{"formula": "amorphous InGaZnO4 generated with a cooling rate of 3 K/ps", "case": "O atom (bonded to 2 In and 2 Zn at 1.94 to 2.14 Å), quenched sample no. 4, free of defects", "xc": "r²SCAN", "remark": "such values missed their lab check; a learned potential made the glass", "quadrupole coupling C_Q of ¹⁷O [MHz]": -2.21, "field-gradient asymmetry η": 0.51}
{"formula": "SiO2(101) surface in the α-cristobalite phase with a silanol number of 4.9 OH/nm² (single silanols)", "case": "etch step (*O)3Zr(OH) + HF(g) + H2O(g) → (*O)3ZrF + H2O(g) + H2O(g) (HF replacing OH, with H2O as the proton's relay; Zr in place of the reacting Si atom), A_cell = 1.63 nm²", "xc": "r2SCAN+rVV10", "remark": "this method missed its lab check on barriers; a barrierless path may exist; a higher saddle may lie on the way; the saddle covers only a later part of the step; the saddle covers only part of the step; the saddle may be that of another motion", "reverse barrier (from the adsorbed products) [eV]": 0.04}